Within rev-vdW-DF2, Sn₃GeO₄ in Cm (at 8 GPa) is found to have a harmonic mean of the directional hole effective masses of 1.028 m₀.

Within AM05, Ba₂PCl in R3̄m (+3% biaxial strain in the (10-10) plane, other dimensions held) is found to have an energy difference ΔE with respect to the unstrained lattice of 12.18 meV/atom and an average in-plane stress (tensile positive) of 1.714 GPa.